| Compound | Space group | System | Functional | Remark | Formation energy [eV] |
|---|---|---|---|---|---|
| cubic SrW4O12 | Im-3m, cubic | neutral point defect C_i, 34-atom supercell, referenced to the pure elements | optB88-vdW | doubtful: it includes the strain energy of another functional's geometry | 8.5 |